Calculated properties

Q: What does HISS give for a (Al2Ga)≡N• dangling bond near the SiO2/polar Al0.25Ga0.75N interfaces (0.8 Å into the Al0.25Ga0.75N from interface 2, the N face, (000-1), of Al0.25Ga0.75N against SiO2, total charge 0, reaction: N-H → bare N + H on a nearby anion) (remark: one path at one site in one model; not checked against measurements)?
A: The forward barrier height is 1.26 eV.

Task: estimate the RPBE//r2SCAN+rVV10 result for the ligand transfer Cl* + Hhfac → hfac* + HCl, which hands hfac to a top Ga atom (originally bonded to 3 N and 2 Cl) on GaN(0001), with three Cl for every four top Ga atoms (1.05 nm² cell) (remark: not checked against measurements; other bonds change too; the polar slab has an unscreened field).
Answer: ΔE_r from isolated reactants to desorbed products 2.06 eV and final-state energy before desorption, relative to the separated reactants 3.08 eV

Task: estimate the RPBE result for an ordered substitutional alloy with Ni occupying 1/16 of the Mo sites in Mo (Im-3m, #229) (Mo15Ni cell in Pm-3m, no net charge, uniaxial-stress tension in [100], other stress components zero) (remark: not checked against measurements; earlier instabilities weren't tested).
Answer: ideal tensile strength σ_ideal at the first Cauchy stress maximum 21.8 GPa, ε_eng at peak tensile stress 11.9 % and solute-induced relative change in the host's ideal strength in tension -20.3 %

Task: estimate the r2SCAN result for a Ga atom (bonded to 4 O; 3.04 Å from the defect) at an O vacancy holding one H (charge +1; as H on metal; the missing O was bonded to 1 Ga and 3 Zn; nearest metals Zn at 1.6 Å, Ga at 2.3 Å, Zn at 2.5 Å, Ga at 3.0 Å and Zn at 3.2 Å) in amorphous 1:3:6 indium-gallium-zinc oxide (remark: not checked against measurements; a learned potential made the glass; without the cell's charged background, about 0.2 eV higher per unit of positive charge; with the core hole its sign may differ).
Answer: ΔE_B(Ga 1s, initial state) with respect to the pristine-film Ga average 0.36 eV and initial-state gallium 1s core-electron binding energy minus that of the same atom without the defect -0.06 eV

Task: estimate the RPBE//rev-vdW-DF2 result for the *Ta(CH3O)(NH2) + *H → *Ta(NH2) + *CH3OH step over N-terminated ε-phase TaN(10-11) (remark: this method puts whole depositions too far uphill).
Answer: ΔE_r (each adsorbed species calculated separately) 2.13 eV

Task: estimate the r2SCAN result for the (011) surface of PtSi (Pnma) (MnP-type structure, axes b < a < c, 15.4 Å slab, relaxed in the 1×1 cell, cut between atomic planes 1.03 Å apart, with Si outermost on both sides, for the Pt atom 0.96 Å below the outermost atom) (remark: in r2SCAN the structure is unstable, or nearly so, even before it's strained).
Answer: outward relaxation relative to the bulk-terminated position -0.19 angstrom, displacement parallel to the surface from the ideal bulk site 0.23 angstrom, QTAIM atomic charge -1.26 e and minimum Pt-Si distance 2.349 angstrom

Task: estimate the PBEsol on r2SCAN+rVV10 geometries result for perovskite CaTiO3 with 1 Zn_Ti and 2 Nb_Ti substitutions in 8 formula units (lowest-energy configuration found, zero stress, space group P1, pseudocubic axes with a ≤ b ≤ c) (remark: not checked against measurements).
Answer: avg. Zn Born effective charge (BEC, aa component) 2.87 e, mean Born effective charge Z*_bb of Zn 2.89 e, site-averaged BEC of Zn along c 2.95 e, avg. Nb Born effective charge (BEC, aa component) 7.02 e, mean Born effective charge Z*_bb of Nb 7.09 e and site-averaged BEC of Nb along c 7.87 e

Task: estimate the PBEsol result for SiO2 (P42/mnm, #136) (rutile type, tensile loading in the [100] direction, transverse and shear stresses relaxed) (remark: the same calculation in r2SCAN missed its lab check; in r2SCAN an instability sets in before the peak).
Answer: ideal tensile strength σ_ideal at the first Cauchy stress maximum 34.9 GPa